Simulation summary

## thiospinel CuZr2S4
r2SCAN results
bulk modulus K: 95 GPa

## B4 Ru1 W1 in #187
r2SCAN results
bulk modulus K: 315 GPa

## Na6 O9 S2 in #225
r2SCAN+rVV10 results
bulk modulus K: 52 GPa

## In1 Nb1 O3 in #14
r2SCAN+rVV10 results
bulk modulus K: 65 GPa